When AuRb2F6 (space group C2/m) is calculated with r2SCAN meta-GGA, the atomic volume is 16.7 A^3/atom.
When Pd2LaCaGe4 (space group Amm2) is calculated with r2SCAN meta-GGA, the absorption cross section per unit volume of a small sphere in water from 400 to 700 nm is 19 μm²/μm³ and the absorption cross section per unit volume of a small sphere in water from 700 to 1350 nm is 7.9 μm²/μm³.
We ran r2SCAN+rVV10 on C16H14Cr2O4Se (space group C2/c) and found that its chromium electric field gradient (Vzz) is 6.73 ×10²¹ V/m², its ηQ(Cr) is 0.29, its size of the Cr NMR quadrupolar coupling CQ is 24.4 MHz, its max. NQR freq. (Cr) is 12.4 MHz, its selenium electric field gradient (Vzz) is -25.8 ×10²¹ V/m² and its ηQ(Se) is 0.20.
We ran r2SCAN meta-GGA on Ga2AgCa8 (space group C2/m) and found that its modulus of rigidity (G) is 15.6 GPa, its Young's modulus E is 39.1 GPa, its Poisson ratio is 0.25, its density is 2.74 g/cm^3, its bulk modulus of elasticity is 25.6 GPa and its universal anisotropy index (5G_V/GR + KV/KR − 6) is 0.96.
When PdAg5Au2 (space group Cm) is calculated with r2SCAN meta-GGA, the ρ × λ (worst axis) is 13.3 ×10⁻¹⁶ Ω m².
When Y2OTe2 (space group C2/m) is calculated with r2SCAN+rVV10, the oxygen electric field gradient (Vzz) is 0.22 ×10²¹ V/m², the ηQ(O) is 0.55, the size of the O NMR quadrupolar coupling CQ is 0.139 MHz and the max. NQR freq. (O) is 0.040 MHz.
We ran HSE06 hybrid DFT on Ir2CaO6 (space group Pnma) and found that its largest sphere-integrated Ir moment magnitude is 0.75 μB and its largest sphere-integrated O moment magnitude is 0.36 μB.
When C13H9ClN2O2S (space group P-1) is calculated with r2SCAN+rVV10, the atomic volume is 10.5 A^3/atom.
When In5Rh6Hf (space group Cmmm) is calculated with r2SCAN meta-GGA, the bulk elastic modulus is 175 GPa.
We ran r2SCAN meta-GGA on CuPt3Sr2Si4 (space group P-4m2) and found that its average Bader volume per Sr atom is 16.7 Å^3, its average Bader volume per Pt atom is 25.2 Å^3, its average Bader volume per Cu atom is 14.9 Å^3 and its average Bader volume per Si atom is 14.3 Å^3.
When MnOF (space group P4_12_12) is calculated with r2SCAN+U, the bandgap pressure coefficient αP is 18.8 meV/GPa, the computed bandgap volume deformation potential αV is -3.17 eV, the computed rate of change of the minimum vertical gap with the natural logarithm of volume is -3.17 eV, the relative change in magnetic moment per unit volumetric strain, (dM/M)/(dV/V) is 0.23 and the bulk modulus of elasticity is 169 GPa.
We ran r2SCAN+rVV10 on Tl4NaBr5 (space group Immm) and found that its average Bader volume per Na atom is 10.3 Å^3, its average Bader volume per Tl atom is 32.4 Å^3 and its average Bader volume per Br atom is 39.6 Å^3.